First-principles data

With SCAN, we obtain for LiTaRuSn intermetallic in F-43m, No. 216 a formation energy of -0.5 eV/atom.
With vdW-DF3-opt2, we obtain for AlAgZn intermetallic in P-6m2, No. 187 a volume of 16 Å³/atom.
With r2SCAN+rVV10, we obtain for GeFBr in Pmn2_1, No. 31 a volume of 22 Å³/atom.
With r2SCAN meta-GGA, we obtain for In3GaAs3Sb in Pm, No. 6 (ε_[001] = -1.5%, uniaxial) a longest distance from Sb to its first shell of neighbours of 2.773 Å and a mean transverse strain of 0.417 %.
With DFT (PBEsol), we obtain for LaTiRh2Zn intermetallic in I-4m2, No. 119 (lattice parameters set to LaTiPt2Zn values) a density of states within about 0.2 eV of the Fermi level of 0.709 states/eV per atom.
With DFT-LDA, we obtain for CaTlSbBr6 in P312, No. 149 (remark: doubtful: it includes the strain energy of another functional's geometry) a formation energy of -1.4 eV/atom.
Calculations on BaMgCu2 in C2/m with r2SCAN meta-GGA yield a density of states within about 0.4 eV of the Fermi level of 0.504 states/eV per atom.
Calculations on YLuZnIn intermetallic in I4/mmm, No. 139 with r2SCAN+rVV10+SOC yield a density of states within about 0.4 eV of the Fermi level of 0.547 states/eV per atom and an energy of mixing from Y2ZnIn and Lu2ZnIn in the P4/mmm structure of 2.437 meV/atom.
With PET-MAD-S 1.6 (machine-learned potential), we obtain for zirconium carbide (Zr6C) in P-31m, No. 162 a formation energy of -0.3 eV/atom.
Experiment gives CuBr (F-43m) a band gap of 2.94 eV (298 K). Calculations on zinc-blende CuBr with r2SCAN meta-GGA yield a calculated band gap of 0.9 eV.
Calculations on Ga2Sb4N3As3 in Pmm2, No. 25 (lattice parameters set to Ga2Al4N3As3 values) with r2SCAN meta-GGA yield a density of states within about 0.4 eV of the Fermi level of 0.322 states/eV per atom.
With r2SCAN meta-GGA, we obtain for InGa4As4P in Imm2, No. 44 a calculated band gap of 0.9 eV.
With HSEsol, we obtain for Mn2CoSn3 intermetallic in Cmmm, No. 65 (remark: without LO-TO splitting) a highest zone-center phonon frequency of 268 cm-1.
With DFT (PBEsol), we obtain for Cd2GeS4 in I-42m, No. 121 a volume of 24 Å³/atom.
With HSEsol, we obtain for IrAg5 intermetallic in Cmmm, No. 65 a calculated band gap of 0.0 eV.
With HSE06 hybrid DFT, we obtain for CdCN2 in I-42d, No. 122 (lattice parameters set to ZnCN2 values) (remark: doubtful: a control may not isolate what it is meant to, or may not be quite as described) a calculated smallest direct gap of 3.779 eV.